Computed values

In₂GaAl₂N₅ (R3m, rhombohedral) was studied in PET-OMAD-S+D3(BJ) (machine-learned potential), where its lowest Γ-point phonon frequency excluding acoustic modes (imaginary reported as negative) equals 57.93 cm⁻¹.
1T-SnSSe (P = 1 GPa) was studied in HSE06, where its calculated E_g (direct) equals 1.802 eV.